Computed values

HISS run on Ag2Te2Se (space group C2/m, no. 12), (010) slab, 8.2 Å film finished: density of states N(E) averaged over approximately EF ± 0.2 eV = 0.297 states/eV per atom
DFT-r2SCAN run on Zn2AgPd8 (space group C2/m, no. 12), (100) slab, 19.6 Å film finished: density of states N(E) averaged over approximately EF ± 0.2 eV = 0.734 states/eV per atom
DFT (LDA) run on Ir3Hf2Mg (space group P4/mmm, no. 123) (remark: doubtful) finished: density of states N(E) averaged over approximately EF ± 0.2 eV = 0.451 states/eV per atom
DFT-HSE06 run on Ta4NbC5 (space group I4/m), (001) surface, 4.4 Å film (remark: doubtful) finished: density of states N(E) averaged over approximately EF ± 0.2 eV = 0.224 states/eV per atom
DFT-r2SCAN run on Ni2PdCo3 (space group P3m1, no. 156) finished: density of states N(E) averaged over approximately EF ± 0.2 eV = 0.918 states/eV per atom, electron spin polarization in an energy window around EF = -67.44 %, largest on-site spin moment = 2.057 μ_B
HISS run on Ir2RuW3 (space group P4/mmm, no. 123), (110) slab, 7.8 Å film finished: density of states N(E) averaged over approximately EF ± 0.2 eV = 0.659 states/eV per atom
DFT-HSE06 run on In3AsSb2 (space group C2/m, no. 12), (010) slab, 8.9 Å film finished: density of states N(E) averaged over approximately EF ± 0.2 eV = 0.369 states/eV per atom
HISS run on NbRh5 (space group Cmmm) finished: density of states N(E) averaged over approximately EF ± 0.2 eV = 0.446 states/eV per atom
HSEsol run on Mg2Ru2P (space group P4/mbm), (100) surface, 12.0 Å film finished: density of states N(E) averaged over approximately EF ± 0.2 eV = 0.206 states/eV per atom
rev-vdW-DF2 run on NiPSe3 (space group R-3, no. 148), sheet, 2 layers (remark: not the ground state) finished: density of states N(E) averaged over approximately EF ± 0.2 eV = 0.663 states/eV per atom, electron spin polarization in an energy window around EF = 11.55 %, largest on-site spin moment = 0.623 μ_B
HISS+SOC run on AgLaMgCa (space group P4mm, no. 99), (110) slab, 10.6 Å film finished: density of states N(E) averaged over approximately EF ± 0.2 eV = 0.702 states/eV per atom
DFT-PBEsol run on RhMnHf2 (space group Fm-3m, no. 225), (110) slab, 4.5 Å film finished: density of states N(E) averaged over approximately EF ± 0.2 eV = 1.132 states/eV per atom, electron spin polarization in an energy window around EF = -40.29 %, largest on-site spin moment = 1.885 μ_B
DFT-r2SCAN run on Ga2Au2HfLa (space group P-6m2, no. 187), (11-20) slab, 8.9 Å film finished: density of states N(E) averaged over approximately EF ± 0.2 eV = 0.740 states/eV per atom
r2SCAN+D3(BJ)-ATM run on MgZn2-type Ag2K, (10-10) slab, 14.9 Å film finished: density of states N(E) averaged over approximately EF ± 0.2 eV = 0.299 states/eV per atom
DFT-r2SCAN run on Ag2Cu3Al, (001) film, about 13 Å thick (on the ordered crystal's own axes), with Pt for the outermost Ag finished: density of states N(E) averaged over approximately EF ± 0.2 eV = 0.343 states/eV per atom
optB88-vdW run on AgPdLaMg (space group R3m, no. 160) finished: density of states N(E) averaged over approximately EF ± 0.2 eV = 0.565 states/eV per atom, mean Fermi velocity ⟨vF⟩ = 5.082 10⁵ m/s
DFT-HSE06 run on LaYAgCu (space group F-43m), (110) surface, 12.7 Å film finished: density of states N(E) averaged over approximately EF ± 0.2 eV = 0.726 states/eV per atom
DFT-HSE06 run on Fe2PtPdNi2 (space group P4/mmm), (101) surface, 10.2 Å film finished: density of states N(E) averaged over approximately EF ± 0.2 eV = 0.412 states/eV per atom, electron spin polarization in an energy window around EF = -36.31 %, largest on-site spin moment = 3.522 μ_B
DFT-PBEsol run on InCu3Au (space group Imma, no. 74) finished: density of states N(E) averaged over approximately EF ± 0.2 eV = 0.288 states/eV per atom, Hill-averaged shear modulus GH = 42.09 GPa, Hill-averaged Young's modulus = 114.7 GPa, ν (Hill average) = 0.363, speed of sound (longitudinal, polycrystalline) = 4.107 km/s, S-wave velocity of the polycrystalline material = 1.905 km/s
DFT-r2SCAN run on AgNiLaSi2 (space group P4/nmm, no. 129), (100) slab, 6.3 Å film (remark: doubtful) finished: density of states N(E) averaged over approximately EF ± 0.2 eV = 0.665 states/eV per atom
BEEF-vdW run on BaNiRuGe2 (space group I-4m2), (100) surface, 8.1 Å film finished: density of states N(E) averaged over approximately EF ± 0.2 eV = 0.555 states/eV per atom
BEEF-vdW run on CoCu2Al4 (space group C2/m), (110) surface, 7.9 Å film finished: density of states N(E) averaged over approximately EF ± 0.2 eV = 0.518 states/eV per atom
r2SCAN+rVV10 run on CrPd3Au (space group C2/c) (remark: not the ground state) finished: density of states N(E) averaged over approximately EF ± 0.2 eV = 0.996 states/eV per atom, electron spin polarization in an energy window around EF = 58.80 %, largest on-site spin moment = 3.618 μ_B
BEEF-vdW run on ThPo2Br2 (space group C2/m, no. 12) finished: density of states N(E) averaged over approximately EF ± 0.2 eV = 0.205 states/eV per atom